H/Si(001)-(2×1), H-covered everywhere but the reaction site, reaction SiCl4(g) → SiCl3* + Cl* (dissociative adsorption) at the two atoms of one dimer (bare Ge and bare Ge), surface cell area 2.36 nm²
functional: r²SCAN+rVV10
Si-Ge distance at the transition state (a bond that the reaction forms): 2.74 Å
Cl-Ge distance at the transition state (a bond that the reaction forms): 3.60 Å
Si-Cl distance at the transition state (a bond that the reaction breaks): 2.09 Å
lower bound on the transition state's imaginary frequency: 39 cm-1

H/Ge(001)-(2×1), H-covered everywhere but the reaction site, reaction SiH3CH3(g) → SiH2CH3* + H* (dissociative adsorption) at the two atoms of one dimer (bare Ge and bare Ge), surface cell area 2.56 nm²
functional: r²SCAN+rVV10
Si-Ge distance at the transition state (a bond that the reaction forms): 2.83 Å
H-Ge distance at the transition state (a bond that the reaction forms): 1.66 Å
Si-H distance at the transition state (a bond that the reaction breaks): 1.77 Å
lower bound on the transition state's imaginary frequency: 219 cm-1